DFT results

At the transition-state theory on optB88-vdW//r²SCAN+rVV10 (no better than guessing on published processes) level, the initial uptake of dichlorobis(cyclopentadienyl)hafnium after the inhibitor aniline (100 Pa; a full layer wherever it stays) on bare W(110) as against amorphous SiO$_2$ with 4.1 × 10¹⁴ OH/cm² (precursor at 10 Pa) (remark: r2SCAN+rVV10 missed its lab check on sticking probabilities; first steps on ideal surfaces, not a film's selectivity; one patch of a glass that a learned potential made; the limits are for a further step that takes 1 s or no time; the reference surface relaxed to a lower form; the slab has a lower form; this approach missed its lab check on selectivity; uptake on SiO2 may be too low; uptake on W(110) may be too high) shows a lower limit of log_10[R$_{uptake}$(W(110))/R$_{uptake}$(SiO$_2$)] at 150 °C of -0.6 and an upper bound of log_10(r_W(110)/r_SiO$_2$), r = uptake rate, at 150 °C of 0.5.